With RPBE//r2SCAN+rVV10, we obtain for anatase TiO₂(001) following replacement of oxygen by chlorine on the bare surface, 3.1 O/nm² removed and 2 Cl added per O (simulation cell with a 1.28 nm² cross-section parallel to the surface) (remark: a rebuilt layer, which a real surface needn't reach; the starting surface has a lower form) a shift of the vacuum level from the unmodified surface (against the potential deep in the slab) of 1.31 eV. Calculations on α-quartz SiO2(10-10) with 7.6 vicinal silanols per nm², after adsorbing 4.6 HCl per nm² (simulation cell with a 1.31 nm² cross-section parallel to the surface) with RPBE//r2SCAN+rVV10 yield a shift of the vacuum level from the unmodified surface (against the potential deep in the slab) of 0.35 eV.